{"compound": "tetragonal Co4IrPt4", "space_group": "#139", "method": "r²SCAN", "volume [Å³/atom]": 13.6}
{"compound": "hexagonal Th2CuAu3", "space_group": "#191", "method": "GGA-PBEsol", "volume [Å³/atom]": 21.2}
{"compound": "tetragonal Ba4GeTe2", "space_group": "#122", "method": "r2SCAN+rVV10", "volume [Å³/atom]": 39.1}
{"compound": "hexagonal Zr4SnB2N2", "space_group": "#186", "method": "r²SCAN", "volume [Å³/atom]": 13.7}
{"compound": "tetragonal Sr2MgTeO6", "space_group": "#87", "method": "r²SCAN", "volume [Å³/atom]": 12.4}
{"compound": "OsIrSiP7", "space_group": "Pc", "method": "r2SCANh", "volume [Å³/atom]": 15.6}
{"compound": "tetragonal MgHgTe2", "space_group": "#122", "method": "r2SCAN+rVV10", "volume [Å³/atom]": 34.0}
{"compound": "monoclinic Al4SnO8", "space_group": "#12", "method": "r²SCAN", "volume [Å³/atom]": 10.5}